Calculated properties

We ran r²SCAN on hexagonal GaPdMn [P63/mmc] and found that its largest local moment is 4.02 μB, its magnetisation μ0M is 1.05 T, its magnitude of the spin polarisation of the Fermi-level density of states is 1 % and its E(lowest non-FM order) − E(FM) is 21 meV per magnetic atom.

When monoclinic NaBPO4F [P21] is calculated with r²SCAN, the theoretical density is 2.28 g/cm^3, the energy relative to competing phases is 15 meV/atom and the E_coh is 5.43 eV atom⁻¹.

We ran PBE on trigonal Co2Ba3H12 [P-3m1] and found that its theoretical density is 4.19 g/cm^3, its energy relative to competing phases is -118 meV/atom and its E_coh is 2.94 eV atom⁻¹.

When orthorhombic SnPbSe2 [Pmc21] is calculated with HSE06, the theoretical electronic band gap is 1.03 eV.

When orthorhombic BeB4 [Fmm2] is calculated with PBE, the magnetic moment per atom is 0.00 μ_B/atom.

When LaBiF6 [Pm] is calculated with HSE06, the theoretical electronic band gap is 6.52 eV.

When monoclinic CoCsO2 [C2/c] (transition: Néel) is calculated with PBE+U linear response, mean field, the Néel temperature in the mean-field approximation (linear response) is 1128 K.

We ran r²SCAN+rVV10 on trigonal TlSbTe2 [P-3m1] and found that its magnetic moment per atom is 0.00 μ_B/atom.

When hexagonal PbAgBa [P63/mmc] is calculated with r²SCAN, the incompressibility is 34 GPa.

We ran r²SCAN+rVV10 on monoclinic RuLa3I3 [P21/m] and found that its theoretical density is 5.86 g/cm^3, its energy relative to competing phases is -43 meV/atom, its E_coh is 4.66 eV atom⁻¹ and its N(EF) is 0.15 per eV per atom.

We ran r²SCAN+rVV10 on orthorhombic Rb3SiTe4 [Cmcm] and found that its E_form is -0.76 eV atom⁻¹.

We ran r²SCAN+rVV10 on Na2AgBi [Cmcm] and found that its theoretical density is 5.62 g/cm^3 and its E_coh is 2.33 eV atom⁻¹.

We ran r²SCAN+U on NiNbO3F [Cc] and found that its theoretical electronic band gap is 3.28 eV.

When rhombohedral Al3FeO6 [R-3c] is calculated with r²SCAN+U, the mean atomic volume is 8.9 A^3/atom.

We ran r²SCAN on orthorhombic Co2Lu3LiC3 [Cccm] (NM calculation) and found that its mean atomic volume is 14.3 A^3/atom.

We ran r²SCAN on tetragonal Cu2RbF6 [I41/amd] and found that its mean atomic volume is 14.4 A^3/atom.

We ran HSEsol on trigonal PbAs2O6 [P-31m] and found that its theoretical Eg (direct) is 4.39 eV, its theoretical energy gap including spin-orbit interaction is 3.82 eV, its theoretical density is 6.75 g/cm^3 and its energy relative to competing phases is -84 meV/atom. As measured, it has a density of 6.42 g/cm³ (288 K, specific gravity 15/15 C, crystalline salt).

When rhombohedral Os6HfGd2 [R-3m] is calculated with r²SCAN, the magnetic moment per atom is 1.51 μ_B/atom.

When hexagonal CoTiSi [P-62m] is calculated with r²SCAN, the mean atomic volume is 12.8 A^3/atom.

When trigonal Nb2CBi [P-3m1] is calculated with r²SCAN, the magnetic moment per atom is 0.00 μ_B/atom.

We ran an optimally tuned hybrid (PBE-based) on cubic IrPSe [P213] and found that its tuned amount of Fock exchange in the short range is 11.8 % and its spread Ω of the Wannier function used in the optimal tuning is 1.87 Å².

When cubic TlLiK2Cl6 [Fm-3m] (gap: HSE06, wavelength: 589, thickness: 500) is calculated with an independent-particle absorption spectrum (r²SCAN+rVV10, shifted to HSE06's gap), the Abbe no. is 19.1.

When cubic AlCo2B [Fm-3m] is calculated with r²SCAN, the largest local moment is 0.42 μB, the magnetisation μ0M is 0.00 T, the magnitude of the spin polarisation of the Fermi-level density of states is 0.0 % and the E(lowest non-FM order) − E(FM) is -12 meV per magnetic atom.

We ran r²SCAN on monoclinic Cu3CsSi4O12 [C2/m] (remark: the magnetic order is undecided) and found that its magnetic moment per atom is 0.20 μ_B/atom.

When tetragonal AlPt2LaGe [P4/nmm] is calculated with r²SCAN, the E_form is -1.11 eV atom⁻¹.

We ran r²SCAN on TaO(AsO4) [C2] and found that its E_form is -2.20 eV atom⁻¹.

When monoclinic Ag2P2O7 [C2/m] is calculated with r²SCAN, the magnetic moment per atom is 0.00 μ_B/atom.

We ran r²SCAN+U on triclinic LiMn2P2O8 [P1] and found that its theoretical density is 3.65 g/cm^3.

When triclinic ZnGe2P2 [P1] is calculated with r²SCAN, the E_form is -0.20 eV atom⁻¹.

When tetragonal BaLiTeF [P4/nmm] is calculated with r²SCANh, the E_form is -2.63 eV atom⁻¹.

When tetragonal HgLi2O2 [I4/mmm] is calculated with HSE06, the theoretical Eg (direct) is 4.59 eV and the theoretical density is 5.79 g/cm^3.

When rhombohedral GaMgSbTe [R3m] is calculated with r²SCAN+rVV10, the mean atomic volume is 30.8 A^3/atom.